First-principles data

| compound | system | functional | remark | infrared intensity per cell, sum of the two in-plane polarizations [km/mol] |
|---|---|---|---|---|
| α-cristobalite SiO2(101) slab bearing 4.9 single silanols (≡Si-OH) per square nanometer of surface | band of the rock of CH3 bonded to Si (mixed with the antisymmetric Si-C stretch of CH3 bonded to Si; the 2nd highest in wavenumber of 3 such; 2 modes per cell) at the reacting site after the step Hf-O-H* + SiMe3(NMe2) → Hf-O-SiMe3* + HNMe2 (earlier: HfCl4 binds at O-H and loses Cl as HCl, then H2O replaces the grafted group's Cl with OH, releasing HCl (three times)), 1.6 nm² cell | GGA-PBEsol | not checked against measurements; another conformer than in r2SCAN+rVV10; a dipole slope is far from the other methods'; the product may have lower forms; rough, from few k-points | 31 |